Simulation summary

Task: estimate the GGA-PBEsol result for substitutional Be on the Si site in hexagonal silicon dioxide in P6₃22, #182 (1 out of 12) (remark: doubtful: the cell's symmetry or starting geometry may have kept it from a lower structure).
Answer: substitution energy 6.32 eV

Q: What does GGA-PBEsol give for Ni substituting for Co in HfFeCo4 in F-43m (1 in 16)?
A: The substitution energy is -0.08 eV.

Task: estimate the r2SCAN+rVV10+SOC result for substitutional Nb on the Cu site in orthorhombic Ba₂CuO₃ in Immm, #71 (1 out of 5) (remark: doubtful: it includes the strain energy of another functional's geometry).
Answer: substitution energy -3.36 eV

Q: What does HSE give for substitutional As on the Te site in orthorhombic Ag₂CdSiSe₂Te₂ in Fmm2, #42 (1 out of 8) (remark: doubtful: it includes the strain energy of another functional's geometry)?
A: The substitution energy is 1.09 eV.

Q: What does DFT-LDA give for substitutional Te on the As site (6-fold site) in monoclinic arsenic(III) selenide in C2/m, #12 (1 out of 12) (remark: doubtful)?
A: The substitution energy is 0.78 eV.

Q: What does r²SCAN give for Zn substituting for Ni (site 4 of 4) in RhCoNi4Al6 in Pmm2 (1 in 8)?
A: The substitution energy is 1.47 eV.

Task: estimate the r²SCAN result for substitutional Bi on the As site (site 3 of 5) in monoclinic Ga₆PAs₅ in Pm, #6 (1 out of 10).
Answer: substitution energy 1.48 eV

Task: estimate the HSE result for substitutional Ge on the Al site (site 2 of 3) in triclinic ordered In₀.₂Ga₀.₂Al₀.₆P in P1, #1 (1 out of 12) (remark: doubtful: it includes the strain energy of another functional's geometry).
Answer: substitution energy 2.54 eV

Task: estimate the HSE result for substitutional Pb on the Bi site (site 2 of 3) in orthorhombic AgBi₃O₄Br₂ in Amm2, #38 (1 out of 9).
Answer: substitution energy 1.38 eV

Task: estimate the MACE-MPA-0 (machine-learned potential) result for Au substituting for Te (site 2 of 5) in Ga7Te10 in R32 (1 in 20).
Answer: substitution energy 0.81 eV

Q: What does r2SCAN+D3(BJ) give for substitutional Hg on the Sb site in orthorhombic SbAsS₃ in Pnma, #62 (1 out of 8) (remark: doubtful: the cells may differ in a second way, such as a distortion that only some of them made, so their differences needn't come from the stated change)?
A: The substitution energy is 1.13 eV.

Q: What does r²SCAN give for substitutional Cl on the S site in 2H-niobium disulphide (1 out of 16) (remark: doubtful: it includes the strain energy of another functional's geometry)?
A: The substitution energy is -0.95 eV.